Compound  Symmetry  Case  expt.  Theory  Result
SiC  Cm  -  SiC (phase not stated): band gap = 2.99 eV (indirect)  HSE06 hybrid DFT  theoretical band gap 0.00 eV
HfSe2Te2Ti  #164  uniaxial strain ε = +1.5% along [11-20]  -  r2SCAN+rVV10  volume 26.3 Å³ per atom
Eu2Mg2SiGe  Pmc21  -  -  DFT (PBEsol)  volume 23.0 Å³ per atom
Cu4GaLa  #65  -  -  vdW-DF2  density of states within about 0.2 eV of the Fermi level 0.469 states/eV per atom